| Crystal | Case | Functional | Remark | Shortest Si–Si bond length [Å] | Upper end of the Si–Si bond-length range [Å] | d(Si–Si) to the adsorbate [Å] |
|---|---|---|---|---|---|---|
| Si(100)-(2×1), with one H on each dimer atom | surface Si atom (bonded to 3 Si, and to Si of the adsorbate; level with the adsorbate-free surface's top heavy atom) beside the adsorbed product of the step Si-H* + SiH2I2 → Si-SiH2I* + HI, coverage 0.85 per nm² | r2SCAN+rVV10 | the product may have lower forms | 2.36 | 2.41 | 2.34 |